{"compound": "Hg2CdSeTe2", "space_group": "P3m1, No. 156", "method": "TM", "formation energy per atom [eV per atom]": -0.19}
{"compound": "N-diniobium pentoxide", "space_group": "C2/m, No. 12", "system": "biaxial ε_∥ = +1%, (001) plane", "experiment": "unstrained Nb2O5 (orthorhombic, Pbam): band gap = 3.5 eV", "method": "HISS", "calculated E_g (direct) [eV]": 4.272, "hole effective mass m_h* harmonically averaged over directions [m_0]": 9.007, "strain energy [meV per atom]": 3.899, "average in-plane normal stress (+ tensile, − compressive) [GPa]": 4.432}
{"compound": "Ca4Pd3Zn", "space_group": "Pmm2, No. 25", "method": "LDA", "remark": "doubtful: it includes the strain energy of another functional's geometry", "formation energy per atom [eV per atom]": -0.56}
{"compound": "CoIrAl2Cu2", "space_group": "C2/m", "method": "rMS-RPBEl", "remark": "doubtful: it includes the strain energy of another functional's geometry", "formation energy per atom [eV per atom]": -0.26}